Computed values

compound, symmetry, method, result
trigonal Mg6Rh2Ir, #164, DFT-r2SCAN, calculated energy gap 0.0 eV
trigonal SrZnAsO, #164, DFT-r2SCAN, modulus of the zinc nuclear quadrupole coupling e²Qq/h 9.02 MHz; highest pure quadrupole resonance frequency of zinc 2.71 MHz; electric field gradient V_zz at As 21.8 ×10²¹ V/m²; η of the EFG at As 0.00; modulus of the arsenic nuclear quadrupole coupling e²Qq/h 164 MHz; highest pure quadrupole resonance frequency of arsenic 81.9 MHz
BaPtSn2Si, I4mm, DFT-r2SCAN, electric field gradient V_zz at Si -3.54 ×10²¹ V/m²; η of the EFG at Si 0.00
monoclinic Mo3Al8, #12, DFT-r2SCAN, C_abs/V of a small sphere in water (400–700 nm) 6.0 μm²/μm³; C_abs/V of a small sphere in water (700–1350 nm) 1.7 μm²/μm³
triclinic C7H10CoN2O11, #2, r²SCAN+U+rVV10, hole effective mass at 20° from the normal to the ab plane 18 m₀
hexagonal LaRh3B2, #191, DFT-r2SCAN, ω_p 4.98 eV; rms band velocity at the Fermi level 5.06 ×10⁵ m/s; ρ_0λ product 10.9 ×10⁻¹⁶ Ω m²; minimum unscreened plasma frequency 3.39 eV; maximum Drude plasma frequency 7.16 eV; product of bulk resistivity and mean free path (ρ_0λ) along the optimal axis 5.53 ×10⁻¹⁶ Ω m²
monoclinic CeBrCl2, #11, DFT-HSE06, maximum absolute local magnetic moment on Ce (atomic-sphere integration) 0.99 μ_B
La2Rh2Pd4B, P4/mmm, DFT-r2SCAN, ε_2 at 0.5 eV excluding the intraband (Drude) term 19; ε_2 at 0.75 eV excluding the intraband (Drude) term 13; ε_2 at 1 eV excluding the intraband (Drude) term 6.7; ε_2 at 1.25 eV excluding the intraband (Drude) term 4.7; ε_2 at 1.5 eV excluding the intraband (Drude) term 10; ε_2 at 2 eV excluding the intraband (Drude) term 28
monoclinic Hf2V2C3, #12, DFT-r2SCAN, average partial charge on hafnium by Bader partitioning 1.79 e; average partial charge on vanadium by Bader partitioning 1.20 e; average partial charge on carbon by Bader partitioning -1.99 e
orthorhombic Mn3AlB4, #47, DFT-r2SCAN, shear modulus 143 GPa; elastic modulus (E) 326 GPa; Poisson coefficient 0.14; density 5.47 g/cm3; bulk modulus (K) 139 GPa; universal anisotropy factor A_U 0.69
orthorhombic TaIrB3, #63, DFT-r2SCAN, position of the reflectivity dip 520 nm; reflectance at the dip minimum 48 %
YScCTe, P63mc, DFT-r2SCAN, bare intraband plasma frequency ħω_p 2.04 eV; minimum unscreened plasma energy over polarizations 1.38 eV; position of the lowest plasmon resonance 0.63 eV; width Δ(ħω) of the transparency band above the plasmon 0.00 eV; solar absorptance of an opaque sample 63 %; light transmittance τ_v of a 10 nm layer 36 %
tetragonal BaGa3Al4, #123, DFT-r2SCAN, ε_2 at 0.5 eV excluding the intraband (Drude) term 33; ε_2 at 0.75 eV excluding the intraband (Drude) term 33; ε_2 at 1 eV excluding the intraband (Drude) term 39; ε_2 at 1.25 eV excluding the intraband (Drude) term 50; ε_2 at 1.5 eV excluding the intraband (Drude) term 40; ε_2 at 2 eV excluding the intraband (Drude) term 25
triclinic Ba2Se3S, #1, r²SCAN+rVV10 shifted to the HSE06 gap, n(0) 2.42; optical permittivity ε_opt 5.87; refractive index at 589 nm 2.97; long-wavelength birefringence 0.751; birefringence (λ = 589 nm) 1.665; threshold energy for direct absorption of 1 per micrometer 2.10 eV
monoclinic Cu4Al, #11, DFT-r2SCAN, average Bader volume of Cu 13.1 Å^3; average Bader volume of Al 7.0 Å^3
Pd3PtAu6, P21/m, DFT-r2SCAN, average partial charge on palladium by Bader partitioning 0.08 e; average partial charge on platinum by Bader partitioning -0.08 e; average partial charge on gold by Bader partitioning -0.03 e